Computed values

Task: estimate the r2SCAN ΔSCF on r2SCAN+rVV10 geometries result for an O atom (bonded to C and Si) of intact adsorbed (3-aminopropyl)triethoxysilane on hydroxylated monoclinic HfO2(-111), with 2.3 terminal OH and 2.3 bridging OH per nm² (coverage 0.76 per nm²) (remark: its lab check passed, but had no case like this; partly dissociated, with a bond stretched by over 18%; a bond of the surface opens).
Answer: O 1s core-electron binding energy (CEBE) from the adsorbate-free substrate's vacuum level on a scale anchored to one measured line 536.54 eV, ΔBE(O 1s) vs. the substrate peak 1.34 eV, initial-state contribution to the O 1s core-level shift relative to the substrate peak 0.13 eV and final-state contribution to the O 1s core-level shift relative to the substrate peak 1.21 eV

Task: estimate the r2SCAN ΔSCF result for Pt incorporated on the Ga sublattice in IGZO (InGaZnO4) [P2/m] (Ga and Zn ordered in rows, charge +1, atom: Ga with 5 O at 1.89 to 2.19 Å, 3.2 Å from the defect) (remark: such values missed their lab check, which had only other elements).
Answer: Ga 2p core-level binding energy shift from the defect-free crystal 0.60 eV, initial-state contribution to the Ga 2p core-level shift relative to the perfect crystal 0.67 eV and core-hole screening component of the gallium 2p XPS chemical shift vs. the defect-free crystal -0.07 eV

Task: estimate the PBE0-D3(BJ)//ωB97X-D3(BJ) result for the gas-phase oxidative addition Ir(MeCp) + CH4 → IrH(MeCp)(CH3) (remark: the same calculation in ωB97M-V missed its lab check on transition metals' reaction enthalpies; strong spin-orbit coupling is left out).
Answer: ΔH_rxn at 298 K -216.0 kJ/mol

Task: estimate the LAK on r2SCAN geometries result for an In atom (bonded to 5 O at 2.06 to 2.36 Å) in a-InGaZnO (In:Ga:Zn = 10:1:1) (defect-free, quenched sample 3) (remark: such values missed their lab check, which had only other elements; a learned potential made the glass; the sign means little, as η is near 1).
Answer: quadrupole coupling constant C_Q of ¹¹⁵In 230 MHz

Q: What does LAK on r2SCAN geometries give for an O atom (bonded to 4 In; 3.86 Å from the defect) at an O vacancy holding one H (charge -1; as H on metal; the missing O was bonded to 1 In and 2 Ga; nearest metals Ga at 1.8 Å, In at 2.0 Å, Ga at 2.7 Å, Ga at 3.0 Å and Ga at 3.5 Å) in amorphous In-Ga oxide (In:Ga = 3:1) (remark: such values missed their lab check; a learned potential made the glass; it may ionize in a larger cell; metals trap two of the electrons, and in HSE06 such forms are almost never as stable as charge +1; the sign means little, as η is near 1)?
A: The C_Q(¹⁷O) is 1.12 MHz.

Task: estimate the ωB97M-V//ωB97X-D3(BJ) result for gaseous Re(OH)3 (name: trihydroxorhenium).
Answer: rhenium 5d content of the orbital containing the added electron in the relaxed negative ion 46 %, rhenium 6s content of the orbital containing the added electron in the relaxed negative ion 45 % and root-mean-square (RMS) radius of the orbital occupied by the extra electron in the geometry-optimized anion 1.9 Å

Q: What does HSE06 on r2SCAN geometries give for an O atom (bonded to 2 In and 2 Ga; 3.90 Å from the defect) at an O vacancy holding one H (charge +1; as H on metal; the missing O was bonded to 3 In; nearest metals In at 2.0 Å, In at 2.2 Å, In at 2.5 Å, Ga at 3.4 Å and In at 3.4 Å) in amorphous ternary oxide containing indium and gallium in a mole ratio of 1 to 1 (remark: such values missed their lab check; a learned potential made the glass)?
A: The C_Q(¹⁷O) is -3.04 MHz.

Q: What does r2SCAN ΔSCF on r2SCAN+rVV10 geometries give for an O atom (bonded to 3 Ru of the surface; one of 2 alike) of reacted O2 (split into 2 × O (on Ru)) on bare Ru(0001) (coverage 0.99 per nm²) (remark: other products may be lower)?
A: The O 1s binding energy (referenced to the Fermi level, calibrated to one measured line) is 530.15 eV.

Task: estimate the HSE06 on r2SCAN geometries result for a Zn atom (bonded to 5 O at 2.00 to 2.17 Å) in amorphous Ga-Zn oxide (Ga:Zn = 1:2) (defect-free, quenched sample 2) (remark: such values missed their lab check; a learned potential made the glass).
Answer: C_Q(⁶⁷Zn) 26.4 MHz

Q: What does ωB97M-V//ωB97X-D3(BJ) give for the gas-phase dissociative electron attachment e⁻ + GeCl3(dmae) → GeCl2(dmae)⁻ (rearranged) + Cl (dmae: 2-dimethylaminoethoxo) (remark: not checked against measurements)?
A: The 0 K thermochemical threshold energy is 0.47 eV.

Task: estimate the r2SCAN-D4//ωB97X-D3(BJ) result for the product complex of the gas-phase reaction RuCp2 + Si(CH3)(OSiH3)3 → Ru(CH3)Cp + Si(OSiH3)3(cyclo[CHCHCHCHCH]) (singlet; second reactant: a molecular model of a methyl; surface modeled: a low-k organosilicate) (remark: not checked against measurements).
Answer: ΔH(298 K) relative to separated reactants 184.0 kJ/mol

Task: estimate the r2SCAN-D4/SMD//B3LYP-D4 result for the aqueous cleavage of the Sn-O bond of Sn(OH)3-OSn(OH)3 (a cluster model of SnO2) by NH2OH (by its O) (3 further explicit waters, etchant at 1 mol/L, a path on which the metal first binds the new group) (remark: this method missed its lab check; the metal has fewer neighbors than in many solids, so may react far more easily than its film; the metal may hold too few waters; ωB97M-V's barriers on metals are below measured ones; forms with a further bridge, which can be much lower, were left out).
Answer: ΔG‡(25 °C, largest rise from reactants or any earlier minimum) 50.2 kJ/mol and log10(k_Eyring/s⁻¹) per bond at 25 °C with 1 mol/L etchant 4.0